{"compound": "Cd5S2Te3", "space_group": "Imm2", "system": "(1 0 0) face, 8.8 Å film", "method": "DFT-LDA", "EA [eV]": 4.2}
{"compound": "AuK2Cs3As2", "system": "(11-20) film, about 9 Å thick (on the ordered crystal's own axes)", "method": "HISS+SOC", "EA [eV]": 1.8}